Simulation summary

ωB97M-V/SMD//B3LYP-D4 predicts that the second transition state in the aqueous oxidation of the Si-Ge bond of SiH2(GeH3)-GeH3 (a cluster model of SiGe) by HO2⁻ (3 further explicit waters, etchant at 1 mol/L, multistep oxidation; at this point: Ge-O forms, Si-Ge breaks and O-O breaks) has a Wiberg bond index (WBI) for the Si-Ge bond to the departing group of 0.52, an intrinsic atomic orbital partial charge on the central silicon atom of 0.68 e and an IAO partial charge of the leaving germanium atom of 0.05 e. r2SCAN+rVV10 gives the band of the twist of CH2 bonded to C and S (mixed with the rock of CH3 bonded to C; the lower in wavenumber of 2 such; one mode per cell) at the reacting site after the step EtSH → SEt* + H* (EtSH dissociates at a bond to H) on bare copper (111) substrate (lateral cell size 0.9 nm²) (remark: the product may have lower forms) a contrib. of named motion to band of 45 %.